DFT results

r²SCAN run on ScFe2SiC (space group Cmcm) finished: shear modulus = 77 GPa, Young's modulus = 198 GPa
r²SCAN run on (213̄0)-oriented CaNi₂Zn₃ surface (space group #191), without spin polarization finished: work function = 3.4 eV
r²SCAN run on Li₂Nb₄O₁₁ (space group #15) finished: depth of the self-trapped hole's level = 1.88 eV, hole self-trapping energy = 0.63 eV
r²SCAN run on (112̄0)-oriented Cu₄S₃ surface (space group #176) finished: work function = 5.8 eV
r²SCAN+rVV10 run on KTi₂VSb₅ (space group #65) finished: mean surface energy of the equilibrium shape = 0.47 J/m², share of the equilibrium shape on its main form of face = 54 %, flatness of the equilibrium shape = 3.02, elongation of the equilibrium shape = 1.04, sphericity of the equilibrium shape = 0.76, formation energy of a 5 nm particle = -0.300 eV per atom
r²SCAN run on L21 Ni₂HfSn finished: energy of formation = -0.5 eV/atom
PBEsol run on YHfN2 (space group R-3m) finished: net moment = 0.0 μB/atom
r²SCAN run on LuHf2Pt3Sn2Bi (space group C2221), (100) surface finished: work function = 3.7 eV
r²SCAN+rVV10 run on ordered PdTe₁.₅S₀.₅ (space group #8) finished: density = 7.59 g/cm³, energy above competing phases = 49 meV/atom, cohesive energy = 3.52 eV/atom, states at Fermi level = 0.46 per eV per atom
a fit to the RPA's screening (on r²SCAN's bands) run on HgVO3 (space group P-1) finished: inverse range of the screening = 1.35 Å⁻¹
r²SCAN run on SrNbO3 (space group P-1) finished: theoretical least direct gap = 1.06 eV
LDA run on ZrIrZn (space group #63) finished: volume = 16 Å³/atom